Simulation summary

1. Hf2ZrTi3Sn3 intermetallic [No. 38]: PBEsol average DOS within approximately ±0.2 eV of the Fermi level 0.588 states/eV per atom, GH 56.75 GPa, E_Hill 147.7 GPa, Poisson's ratio (Hill) 0.301, longitudinal sound speed in the polycrystalline material 4.781 km s⁻¹, polycrystalline shear wave velocity 2.550 km s⁻¹
2. YFeC2 (yttrium iron carbide) [No. 129], constrained to the LuFeC2 lattice: OFR2 average DOS within approximately ±0.2 eV of the Fermi level 0.442 states/eV per atom, spin polarisation of the electronic states near the Fermi level -48.66 %, maximum local spin moment 1.004 μ_B